Crystal; System; Functional; Remark; Result
Si0.5Ge0.5(100) surface in which each Si–Ge dimer has OH on Si and H on Ge, with the OH alternating between the two sides of the row; "bis(ethylcyclopentadienyl)ruthenium adsorbed on a full inhibitor layer of (dimethylamino)trimethylsilane (bound by SiMe3(NMe2) + H* → SiC3H9* + C2H7N; 3.3 per nm²), 1.22 nm² periodic slab, gas held at 10 Pa"; transition-state theory on r²SCAN+rVV10; "not checked against measurements; one random arrangement of the alloy; with estimated vibrations"; log10 of the fractional coverage of physisorbed or chemisorbed intact molecules in equilibrium with the gas at 250 °C, not counting reactions -9.7
clean W(110); "HfCl4 adsorbed on a full inhibitor layer of benzenethiol (bound by PhSH → C6H5S* + ½ H2; 2.0 per nm²), 1.48 nm² periodic slab, gas held at 10 Pa"; transition-state theory on rev-vdW-DF2//r²SCAN+rVV10; "not checked against measurements; with estimated vibrations"; log10 of the fractional coverage of physisorbed or chemisorbed intact molecules in equilibrium with the gas at 250 °C, not counting reactions -8.6
bare TiN(100); "RuO4 adsorbed on a full inhibitor layer of octylphosphonic acid (bound by OctPO3H2 → PC8H18O3* + ½ H2; 5.0 per nm²), less one molecule per cell,, 1.78 nm² cell, gas at 10 Pa"; transition-state theory on rev-vdW-DF2//r²SCAN+rVV10; "not checked against measurements; its electronic state is in doubt; with estimated vibrations"; log10 of the fractional coverage of physisorbed or chemisorbed intact molecules in equilibrium with the gas at 250 °C, not counting reactions 0.0
wurtzite CoO(0001) with 5.7 bridging OH per nm² (a model of cobalt's native oxide); "H2 adsorbed on a full inhibitor layer of ethanol (bound by EtOH + OH* → C2H5O* + H2O; 5.7 per nm²), 1.40 nm² cell, gas at 10 Pa"; transition-state theory on optB88-vdW//r²SCAN+rVV10; "r2SCAN+rVV10 missed its lab check on layers' densities and losses; includes a rearrangement of the surface; the reference surface relaxed to a lower form; this method nearly closes the oxide's gap"; log10 of the fractional coverage of physisorbed or chemisorbed intact molecules in equilibrium with the gas at 250 °C, not counting reactions -8.6
methylated amorphous SiO2 (a model of SiOCH), with 2.8 Si-CH3 and 1.4 OH per nm², carrying the product of Mo(CO)6 → Mo(CO)5* + CO; H2 adsorbed, 1.45 nm² periodic slab, gas held at 10 Pa; transition-state theory on r²SCAN+rVV10; "not checked against measurements; one patch of a glass that a learned potential made; the slab may have a lower form"; log10 of the fractional coverage of physisorbed or chemisorbed intact molecules in equilibrium with the gas at 250 °C, not counting reactions -7.4
hydroxylated monoclinic HfO2(-111) slab with a terminal OH density of 2.3 nm⁻² and a bridging OH density of 2.3 nm⁻²; (cyclopentadienyl)tris(dimethylamido)hafnium adsorbed, 1.31 nm² periodic slab, gas held at 10 Pa; transition-state theory on optB88-vdW//r²SCAN+rVV10; not checked against measurements; log10 of the fractional coverage of physisorbed or chemisorbed intact molecules in equilibrium with the gas at 250 °C, not counting reactions -6.1
Mo(110)-(2×1)-O (0.5 ML, threefold hollow sites); "tricarbonyl(trimethylenemethane)ruthenium adsorbed on a full inhibitor layer of (dimethylamino)trimethylsilane (bound by SiMe3(NMe2) → SiC3H9* + C2H6N*; 1.1 per nm²), 1.82 nm² periodic slab, gas held at 10 Pa"; transition-state theory on r²SCAN+rVV10; "not checked against measurements; with estimated vibrations"; log10 of the fractional coverage of physisorbed or chemisorbed intact molecules in equilibrium with the gas at 250 °C, not counting reactions -7.7
Si(100)-(2×1):NH2,H (one pair per dimer, NH2 confined to one side of the dimer row); "HfCl4 adsorbed on a full inhibitor layer of butanethiol (bound by BuSH + NH2* → C4H9S* + NH3; 3.4 per nm²), 1.18 nm² periodic slab, gas held at 10 Pa"; transition-state theory on r²SCAN+rVV10; "not checked against measurements; with estimated vibrations"; log10 of the fractional coverage of physisorbed or chemisorbed intact molecules in equilibrium with the gas at 250 °C, not counting reactions -4.9
amorphous Ta2O5 surface bearing 4.7 OH groups per nm²; "MoCl5 adsorbed on a full inhibitor layer of ethanol (bound by EtOH + OH* → C2H5O* + H2O; 4.7 per nm²), less one molecule per cell,, 1.27 nm² periodic slab, gas held at 10 Pa"; transition-state theory on HSE06-D3(BJ)//r²SCAN+rVV10; "not checked against measurements; it binds more strongly between the inhibitors; one patch of a glass that a learned potential made; rates may be too high at low temperature; the slab has a lower form; with estimated vibrations"; log10 of the fractional coverage of physisorbed or chemisorbed intact molecules in equilibrium with the gas at 400 °C, not counting reactions -3.2
Ge(100)-(2×1), with one H on each dimer atom; aniline adsorbed, 1.28 nm² cell, gas at 10 Pa; transition-state theory on HSE06-D3(BJ)//r²SCAN+rVV10; not checked against measurements; log10 of the fractional coverage of physisorbed or chemisorbed intact molecules in equilibrium with the gas at 250 °C, not counting reactions -7.9
clean Pt(111); (ethylcyclopentadienyl)(pyrrolyl)ruthenium adsorbed, 1.07 nm² periodic slab, gas held at 10 Pa; transition-state theory on optB88-vdW//r²SCAN+rVV10; "not checked against measurements; a lower, reacted state exists; its electronic state is in doubt"; log10 of the fractional coverage of physisorbed or chemisorbed intact molecules in equilibrium with the gas at 250 °C, not counting reactions 0.0
clean Cu(111); "TiI4 adsorbed on a full inhibitor layer of butanethiol (bound by BuSH → C4H9S* + ½ H2; 6.1 per nm²), less one molecule per cell,, 1.48 nm² periodic slab, gas held at 10 Pa"; transition-state theory on optB88-vdW//r²SCAN+rVV10; "not checked against measurements; with estimated vibrations"; log10 of the fractional coverage of physisorbed or chemisorbed intact molecules in equilibrium with the gas at 400 °C, not counting reactions -6.7
bare TaN(100) (cubic, distorted); tricarbonyl(1,3-cyclohexadiene)ruthenium adsorbed, 1.54 nm² periodic slab, gas held at 10 Pa; transition-state theory on r²SCAN+rVV10; "not checked against measurements; a structure isn't fully relaxed; the ideal slab's distortion is peculiar to this cell"; log10 of the fractional coverage of physisorbed or chemisorbed intact molecules in equilibrium with the gas at 250 °C, not counting reactions 0.0
clean Ru(0001); "H2O adsorbed on a full inhibitor layer of methanesulfonic acid (bound by MeSO3H → CH3SO3* + ½ H2; 5.7 per nm²), 1.57 nm² periodic slab, gas held at 10 Pa"; transition-state theory on r²SCAN+rVV10; "this method missed its lab check on layers' densities and losses; the reference surface relaxed to a lower form"; log10 of the fractional coverage of physisorbed or chemisorbed intact molecules in equilibrium with the gas at 250 °C, not counting reactions -6.0
amorphous MoO3 with 4.1 × 10¹⁴ OH/cm² (model of Mo native oxide); "MoCl5 adsorbed on a full inhibitor layer of bis(dimethylamino)dimethylsilane (bound by SiMe2(NMe2)2 + H* → SiC4H12N* + C2H7N; 2.0 per nm²), less one molecule per cell,, 1.46 nm² periodic slab, gas held at 10 Pa"; transition-state theory on rev-vdW-DF2//r²SCAN+rVV10; "not checked against measurements; it binds more strongly between the inhibitors; one patch of a glass that a learned potential made; rates may be too high at low temperature; with estimated vibrations"; log10 of the fractional coverage of physisorbed or chemisorbed intact molecules in equilibrium with the gas at 400 °C, not counting reactions -4.4
(0001)-oriented 4H-SiC whose topmost Si atoms each carry one chemisorbed H; tricarbonyl(trimethylenemethane)ruthenium adsorbed, 0.98 nm² periodic slab, gas held at 10 Pa; transition-state theory on rev-vdW-DF2//r²SCAN+rVV10; "not checked against measurements; on the hexagonally stacked one of this polytype's two terraces"; log10 of the fractional coverage of physisorbed or chemisorbed intact molecules in equilibrium with the gas at 250 °C, not counting reactions -10.6